First-principles data

| compound | space group | system | method | remark | result |
|---|---|---|---|---|---|
| amorphous In-Ga oxide (In:Ga = 1:2) | - | O atom (bonded to 1 In and 2 Ga; 2.68 Å from the defect) at interstitial H (charge +1; as a hydroxyl; nearest metals Ga at 2.4 Å, Ga at 2.5 Å, In at 2.5 Å, Ga at 2.6 Å and In at 2.8 Å) | LAK on r2SCAN geometries | such values missed their lab check; a learned potential made the glass | ¹⁷O C_Q 5.22 MHz |
| TiN (titanium nitride) | Fm-3m, cubic | (100) cleavage through a layer of substitutional Ni on Ti sites, 2.79 Ni/nm² (1 per 4 in-plane primitive cells), charge-neutral cell, cleaved between planes 2.12 Å apart, Ti and N in the outermost layer of both faces | r2SCAN meta-GGA | not checked against measurements | change in relaxed ideal work of fracture per Ni atom (energy at the new surface minus that in the bulk, negative if embrittling) -0.31 eV; change in relaxed work of separation ΔW_sep/W_sep,0 relative to the pure crystal -4.6 %; Griffith work of fracture after relaxation (both fracture surfaces together) 2.82 J/m² |
| Zr in place of one Si atom 3.8 Å below the Co/Si-terminated CoSi2(110) surface | - | - | rev-vdW-DF2 | - | z(Zr) − z(top atoms of clean surface) -3.66 angstrom; off-centre displacement of the zirconium atom 0.14 angstrom; d_min(Zr–Co) 2.42 angstrom; d_min(Zr–Si) 2.75 angstrom; QTAIM charge of Zr 1.37 e; Δr_max (host atoms) 0.26 angstrom |
| GaAs (space group F-43m) doped with 3.4×10²⁰ cm⁻³ P occupying 1.56% of the As sublattice | - | periodic neutral impurities, r2SCAN lattice of the undoped host, spin-orbit coupling neglected | TASK on r2SCAN geometries | not checked against measurements | host-band free-carrier count per dopant 0.00 |
| hydroxylated α-Al2O3(0001) with 15.3 bridging OH per nm² | - | reaction O-Al(NMe2)2* + H2O → O-Al(NMe2)(OH)* + HNMe2 (co-reactant's ligand exchange; following O-H* + Al(NMe2)3 → O-Al(NMe2)2* + HNMe2; the grafted Al is bonded to one O and one OH of the surface), 1.37 nm² surface cell | r2SCAN+rVV10 | - | Al–O interatomic distance for the new bond in the product structure 1.74 angstrom; H–O interatomic distance for the new bond in the product structure 0.97 angstrom |
| 1.9 H/nm² adsorbed on the initially bare 4H-SiC (11-20) surface | - | surface unit cell of 1.07 nm² | r2SCAN+rVV10 | - | mean Bader charge before modification of surface C bonded to 1 H of the added atoms -2.78 e; mean atoms-in-molecules (AIM) Bader charge after the modification for surface C having 1 added H in its coordination shell -2.19 e; initial mean bond distance to back-bonded Si neighbors, intact bonds, for surface C that takes up 1 added H 1.799 angstrom; average backbond length to Si after the modification for surface C bound to 1 of the added H (intact backbonds only) 1.876 angstrom |
| gas-phase dissociative ionization e⁻ + SnMe3(NiPr2) → SnMe3 + NiPr2⁺ (rearranged) + 2 e⁻ | - | - | B2GP-PLYP-D3(BJ)//ωB97X-D3(BJ) | not checked against measurements | thermochemical threshold at 0 K 7.31 eV |
| wurtzite ZnO with Be on 25% of the cation sites | - | (0001) film at -1% biaxial strain, one quasi-random Zn36Be12O48 cell, uniform polarization reversal through the layered hexagonal structure | DFT-LDA | the same calculation in r2SCAN+rVV10 missed its lab check; real films switch at far lower fields | intrinsic coercive field from max. dE/dP along the path, forward switching 38.2 MV/cm; intrinsic coercive field for backward switching, from the steepest slope of the energy path 39.4 MV/cm |
| bare SnO2(110) in the rutile structure | - | ordered monolayer of the thiol C11H24OS (R-SH → RS* + H*, R = 11-hydroxyundecyl, H* on a surface anion), 1-molecule cell, 2.33 molecules/nm² | rev-vdW-DF2 | this kind of calculation missed its lab check; sensitive to the slab's thickness; such changes were mostly too negative | Φ_coated − Φ_uncoated (step in E_vac at zero band bending) -0.28 eV |
| the reaction AlH(CH3)2* + NiCl2* → AlH(CH3)2Cl* + NiCl* on Al-terminated Ni2Al3(10-11) | - | - | RPBE//rev-vdW-DF2 | this method puts whole depositions too far uphill | energy change of the surface reaction, each species adsorbed on its own -0.05 eV |
| anatase TiO2:Er,Ta (1 Er and 1 Ta at Ti sites, 16-formula-unit cell) | - | most stable arrangement identified, P1 cell fully relaxed at 0 GPa, ideal anatase axis convention with a ≤ b | DFT-LDA | not checked against measurements; the cell is polar, so this may be a frozen ferroelectric's response; includes local shifts around the defects | polarization P from ionic displacements and formal charges 1.6 μC/cm2 |
| cristobalite-like GeSe2 | I-42d | Pd on Ge's site | HSE06 hybrid DFT | a charge may not be stable | q_max (stable charge states) 2 e; minimum stable charge q_min -3 e |
| O3* → O2* + O* on Ir(111) precovered with 7.8 CO/nm² | - | 1.03 nm² surface supercell | optB88-vdW//rev-vdW-DF2 | the same calculation in rev-vdW-DF2 missed its lab check on clean surfaces' barriers; the layer rearranges into a higher form than its reference, and a lower one may exist; no saddle, as the path falls straight to the products; the top lies below the separated reactants or products | energy of the highest point on the proposed reaction path with respect to the isolated adsorbed products 1.97 eV; barrier along the proposed path, relative to the gas-phase reactant -2.46 eV |
| aqueous cleavage of the Ga-O bond of Ga(OH)2(H2O)-OIn(OH)2(H2O) (a cluster model of an oxide of In, Ga, Zn or Sn, such as IGZO or ITO) by F⁻ | - | 3 additional explicit water molecules, 1 M etchant, pathway in which the metal first binds the incoming group | PBE0-D3(BJ)/SMD//B3LYP-D4 | this method missed its lab check; the change with temperature is unreliable; the metal has fewer neighbors than in many solids, so may react far more easily than its film; the metal may hold too few waters; ωB97M-V's barriers on metals are below measured ones; forms with a further bridge, which can be much lower, were left out | log10 of the pseudo-first-order Eyring rate constant per bond in s⁻¹ at 80 °C and 1 mol/L etchant 8.5 |
| indium gallium oxide (amorphous, 1 In per 5 Ga) | - | Ga atom (bonded to 4 O; 3.16 Å from the defect) at an O vacancy holding two H (charge +2; as one H on metal and a hydroxyl; the missing O was bonded to 1 In and 2 Ga; nearest metals Ga at 1.8 Å, Ga at 1.9 Å, In at 2.5 Å, Ga at 3.2 Å and Ga at 3.6 Å) | r2SCAN meta-GGA | not checked against measurements; a learned potential made the glass; without the cell's charged background, about 0.2 eV higher per unit of positive charge; with the core hole its sign may differ | Ga 1s binding energy shift in the initial-state approximation, relative to the Ga mean in the pristine film -0.26 eV; defect-induced initial-state shift in the Ga 1s binding energy of the same atom 0.47 eV |
| amorphous multicomponent oxide with In, Ga and Zn cations in a mole ratio of 5:1:3 | - | nearest metal to an H on metal at an O vacancy holding one H (charge -1; with two electrons trapped on metals) | HSE06 on r2SCAN geometries | such values missed their lab check, which had only other elements; a learned potential made the glass; most sites may ionize in a larger cell; most sites are probably less stable than at charge +1 | average magnitude of C_Q = e²qQ/h for ¹¹⁵In over 5 sites where the species is In 271 MHz; minimum magnitude of the ¹¹⁵In quadrupolar coupling constant C_Q over 5 In sites 150 MHz; largest ¹¹⁵In NMR quadrupolar coupling magnitude C_Q among 5 sites where the atom in question is indium 354 MHz; standard deviation (1σ) of the magnitude of the ¹¹⁵In quadrupolar coupling constant C_Q over 5 In sites 74 MHz |
| the aqueous cleavage of the Ge-Ge bond of GeH(GeH3)(OH)-GeH3 (a cluster model of germanium) by HF2⁻ with NH4⁺ | - | 3 further explicit waters, etchant at 1 mol/L, its parts already together, direct path with no adduct | ωB97M-V/SMD//B3LYP-D4 | this method missed its lab check | Gibbs free energy of the reactant complex relative to the separated reactants at 25 °C 23.5 kJ/mol; TS ΔG relative to infinitely separated reactants, Ge-F bond formation, Ge-Ge bond cleavage and H transfer, 25 °C 137.0 kJ/mol; Gibbs free energy of the product complex relative to the separated reactants at 25 °C 1.5 kJ/mol |
| ordered Hf0.5Zr0.5O2 | Pc, monoclinic | missing hafnium atom, spin magnetic moments of 1 and 0 μB in charge states -3 and -4, respectively | r2SCAN meta-GGA | one charge is never the lowest (negative U); the host also self-traps holes; such energies were too low in their lab check | vertical emission energy for radiative hole capture at charge state -4 0.20 eV; vertical photoionization energy for hole emission from charge state -3 2.55 eV |
| missing oxygen atom in amorphous Ga-Zn oxide with an Ga-to-Zn atomic ratio of 1:5 | - | independent structural model 5 with 150 atoms | HISS + transition-state theory with r2SCAN prefactors | a learned potential made the glass; not checked against measurements | base-10 logarithm of the diffusivity prefactor D0 in cm²/s in the +2 charge state, 100–400 °C -1.3 |
| a bilayer of PtSSe (S-Pt-Se from the bottom) on ZrS2 with its upper layer shifted 7/12 of the cell's long diagonal from AbC CaB stacking | - | sites lettered from the bottom, anions in capitals, strained to a common lattice, AbC AbC is at 1/3 | r2SCAN+rVV10 | not checked against measurements | total energy referenced to the AbC AbC stacking order 29.57 meV per unit cell; perpendicular distance between facing atomic planes of neighbouring layers 3.094 angstrom; electrostatic potential difference (vacuum above minus vacuum below) 718.8 mV |
| aqueous etch step in which HF2⁻ breaks the Si-O bond of the Ga-silicate cluster SiF3-OGa(OH)2(H2O) | - | plus 3 explicit H2O, etchant conc. 1 M, proceeding associatively | ωB97M-V/SMD//B3LYP-D4 | this method missed its lab check; the metal has fewer neighbors than in many solids, so may react far more easily than its film; the metal may hold too few waters; forms with a further bridge, which can be much lower, were left out | ΔG‡ component at 25 °C from the electronic energy in vacuum -3.7 kJ/mol; continuum solvation contribution to the Gibbs energy of activation at 25 °C 61.2 kJ/mol; vibrational zero-point term in the activation Gibbs energy at T = 25 °C -5.2 kJ/mol; thermal enthalpy correction to ΔG‡ (excluding ZPE) at 25 °C 2.1 kJ/mol; entropic contribution (−TΔS‡) to the Gibbs free energy of activation at 25 °C -5.4 kJ/mol |
| gaseous S2 | - | name: disulfur | binary-encounter-Bethe (BEB) theory on G0W0 levels//ωB97X-D3(BJ) | this method missed its lab check | maximum total ionisation cross section by electron impact 7.40 Å² |
| CH3CH(CH3)N* → CH3C(CH3)N* + H* on Al/Cu-terminated θ-CuAl2(101) | - | - | rev-vdW-DF2 | this method missed its lab check | ETS − EIS, with the adsorbed reactant as initial state 1.33 eV |
| AlSb (F-43m) with a substitutional carbon concentration of 1.1×10²¹ cm⁻³ (6.25% of the aluminum sublattice) | - | ordered doping with neutral centers, lattice parameters constrained to undoped r2SCAN+rVV10 values, excluding spin-orbit coupling | HSE06 on r2SCAN geometries | not checked against measurements | computed minority-spin in-gap impurity band centroid above the valence band edge 1.07 eV; computed lower edge of the minority-spin impurity band in the gap relative to the VBM 0.61 eV; computed in-gap IB maximum, E_max − Ev (minority spin) 1.18 eV; degree of filling of the minority-spin dopant band in the forbidden gap 25 %; proportion of the impurity-induced minority-spin gap states residing on carbon 16 %; proportion of the impurity-induced minority-spin gap states on the carbon atom's nearest neighbours 48 % |